First-principles data

We ran r²SCAN ΔSCF on an In atom (with a share of the trapped electrons; neighbours O at 2.10, 2.11, 2.48 and 2.49 Å; H at 1.95 Å; nearest metal In at 2.77 Å; 1.43 Å from the defect) at an O vacancy holding one H (charge -1; as H on metal; the missing O was bonded to 2 In and 1 Ga; nearest metals In at 1.4 Å, In at 2.1 Å, Ga at 2.7 Å, Ga at 3.2 Å and Zn at 3.2 Å) in low-density a-InGaZnO₄ model with ρ = 5.53 g·cm⁻³ (remark: not checked against measurements; a learned potential made the glass; it may ionize in a larger cell; metals trap two of the electrons, and in HSE06 such forms are almost never as stable as charge +1; without the cell's charged background, about 0.2 eV higher per unit of positive charge) and found that its In 3d chemical shift in binding energy, referenced to the average of all In sites in the defect-free film is -0.51 eV. We ran HSE06 ΔSCF on r²SCAN geometries on an Al substitutional on In in bixbyite indium sesquioxide (charge 0, on the In site with 6 O at 2.18 Å, atom: In with 6 O at 2.17 to 2.20 Å, 5.1 Å from the defect) (remark: such values missed their lab check, which had only other elements) and found that its indium 3d core-electron binding energy minus its value at the same site in the defect-free lattice is 0.04 eV and its In 3d core-level binding energy shift relative to the average over In sites in the perfect crystal is 0.00 eV. We ran r²SCAN ΔSCF on an In atom (with a share of the trapped electrons; neighbours O at 2.16, 2.23, 2.34 and 2.62 Å; nearest metal Zn at 2.73 Å; 3.13 Å from the defect) at interstitial H (charge -1; as a hydroxyl; nearest metals Zn at 2.4 Å, Ga at 2.6 Å, Ga at 2.7 Å, Zn at 3.0 Å and Ga at 3.0 Å) in amorphous phase of In-Ga-Zn-O with 1:1:2 cation stoichiometry (remark: not checked against measurements; a learned potential made the glass; metals trap two of the electrons, and in HSE06 such forms are almost never as stable as charge +1; without the cell's charged background, about 0.2 eV higher per unit of positive charge) and found that its In 3d chemical shift in binding energy, referenced to the average of all In sites in the defect-free film is -0.18 eV. We ran LAK ΔSCF on r²SCAN geometries on an In atom (with a share of the trapped electrons; neighbours O at 2.10, 2.12, 2.15 and 2.28 Å; nearest metal In at 2.87 Å; 1.85 Å from the defect) at an O vacancy (charge 0; the missing O was bonded to 3 In; nearest metals In at 1.5 Å, In at 1.9 Å, In at 2.6 Å, In at 3.0 Å and In at 3.5 Å) in amorphous phase of In-Ga-Zn-O with 10:1:1 cation stoichiometry (remark: not checked against measurements; a learned potential made the glass) and found that its In 3d chemical shift in binding energy, referenced to the average of all In sites in the defect-free film is -0.15 eV. We ran HSE06 ΔSCF on r²SCAN geometries on an In atom (with a share of the trapped electrons; neighbours O at 2.16, 2.20, 2.24, 2.25 and 2.30 Å; nearest metal Ga at 2.95 Å; 3.12 Å from the defect) at an O vacancy holding one H (charge -1; as H on metal; the missing O was bonded to 1 In and 2 Ga; nearest metals Ga at 1.9 Å, Ga at 2.0 Å, In at 2.2 Å, In at 3.1 Å and Ga at 3.2 Å) in amorphous In-Ga-O with In:Ga = 1:1 (remark: not checked against measurements; a learned potential made the glass; it may ionize in a larger cell; metals trap two of the electrons, and in HSE06 such forms are almost never as stable as charge +1; without the cell's charged background, about 0.2 eV higher per unit of positive charge) and found that its In 3d chemical shift in binding energy, referenced to the average of all In sites in the defect-free film is -0.43 eV. We ran r²SCAN ΔSCF on an In atom (with a share of the trapped electrons; neighbours O at 2.09, 2.23 and 2.27 Å; nearest metal In at 2.90 Å; 3.72 Å from the defect) at interstitial H (charge -1; as a hydroxyl; nearest metals Zn at 2.3 Å, Ga at 2.4 Å, Zn at 2.7 Å, In at 2.8 Å and Ga at 2.8 Å) in amorphous phase of In-Ga-Zn-O with 3:1:2 cation stoichiometry (remark: not checked against measurements; a learned potential made the glass; it may ionize in a larger cell; metals trap two of the electrons, and in HSE06 such forms are almost never as stable as charge +1; includes a lasting rearrangement of the glass; without the cell's charged background, about 0.2 eV higher per unit of positive charge) and found that its In 3d chemical shift in binding energy, referenced to the average of all In sites in the defect-free film is -0.38 eV. When an In atom (neighbours O at 2.04, 2.07, 2.12, 2.17 and 2.18 Å; nearest metal Zn at 2.98 Å; 2.54 Å from the defect) at interstitial H (charge +1; as a hydroxyl; nearest metals Ga at 2.5 Å, In at 2.5 Å, In at 2.5 Å, Zn at 2.7 Å and In at 3.3 Å) in amorphous In-Ga-Zn oxide (In:Ga:Zn = 4:1:1) is calculated with r²SCAN ΔSCF (remark: not checked against measurements; a learned potential made the glass; without the cell's charged background, about 0.2 eV higher per unit of positive charge), the In 3d chemical shift in binding energy, referenced to the average of all In sites in the defect-free film is 0.31 eV.